Q: What does optPBE-vdW give for the (11-20) surface of Cd3ZnSTe3 (space group R3m) (6.6 Å film)?
A: The calculated E_g is 1.44 eV.

Task: estimate the HSE06 result for monoclinic Ge1 S2 Sc4 Si1 (space group #10).
Answer: calculated E_g 0.00 eV

Task: estimate the r2SCAN result for Zr4Cu4SiGe3As4 (space group I-42m).
Answer: calculated E_g 0.00 eV

Q: What does r²SCAN+rVV10 give for tetragonal Cr2 Ru1 V3 (101) (space group #123) (11.0 Å thick layer)?
A: The calculated E_g is 0.00 eV.

Task: estimate the HSEsol result for a (110) slab of Au1 Ge1 La2 (film thickness ~10 Å, plane indexed on the ordered lattice).
Answer: calculated E_g 0.00 eV

Task: estimate the r²SCAN+SOC result for the (101) surface of Ba9In4 (space group I4/m) (16.2 Å film).
Answer: calculated E_g 0.00 eV

Task: estimate the r2SCAN result for Ga2Al3Sb2P3 (space group Cm).
Answer: calculated E_g 0.92 eV

Q: What does HSE06 give for AgInSn3 (space group C2/m)?
A: The calculated E_g is 0.00 eV.

Task: estimate the BEEF-vdW result for tetragonal B2 Fe1 Mn2 (101) (space group #127) (6.4 Å thick layer).
Answer: calculated E_g 0.00 eV

Task: estimate the HSE06 result for tetragonal Ge1 La2 Pd2 (101) (space group #127) (10.6 Å thick layer).
Answer: calculated E_g 0.00 eV

Task: estimate the HSE06 result for the (110) surface of SrAsH (space group P21/m) (9.5 Å film).
Answer: calculated E_g 1.61 eV

As measured, bulk ZrSi (phase not stated) has a band gap of 0 eV (metallic, no gap).
Q: What does BLYP give for beta-zirconium monosilicide (100) (space group #63) (9.3 Å thick layer)?
A: The calculated E_g is 0.00 eV.

Q: What does HSE06 give for rhombohedral Co1 Cu1 Ni2 (112̄0) (space group #166) (6.2 Å thick layer)?
A: The calculated E_g is 0.00 eV.

Q: What does HISS+SOC give for trigonal Cd2 Mg1 S1 Se2 (space group #156)?
A: The calculated E_g is 1.35 eV.

Task: estimate the HSE12s result for TbScGe (space group I4/mmm).
Answer: calculated E_g 0.00 eV

Task: estimate the WC result for tetragonal Ge1 Mg1 Y1 (001) (space group #139) (7.6 Å thick layer).
Answer: calculated E_g 0.00 eV

Task: estimate the HSE06 result for the (110) surface of Y4CN (space group Imma) (5.0 Å film).
Answer: calculated E_g 0.00 eV

Experimentally, bulk BP (F-43m) has a band gap of 2.0 eV (298 K).
Task: estimate the HSE06@PBE result for wurtzite boron phosphide (101̄0) (13.8 Å thick layer).
Answer: calculated E_g 1.25 eV

Task: estimate the HSE03 result for tetragonal Mg1 Se3 Zn2 (space group #119).
Answer: calculated E_g 2.50 eV

Task: estimate the HSE12s result for tetragonal Al1 Ba4 (space group #87).
Answer: calculated E_g 0.00 eV

Q: What does r2SCAN give for the (110) surface of Fr2RbLuF6 (space group Fm-3m) (6.8 Å film)?
A: The calculated E_g is 5.15 eV.

Q: What does HSE06 give for a (001) slab of In5 Ir2 (with a thickness of about 11 Å)?
A: The calculated E_g is 0.00 eV.

Q: What does PBEsol give for tetragonal Sn1 V1 W1 (101) (space group #139) (6.2 Å thick layer)?
A: The calculated E_g is 0.00 eV.

Task: estimate the HSEsol result for the (010) surface of SnTaNbO6 (space group Cm) (3.8 Å film).
Answer: calculated E_g 4.10 eV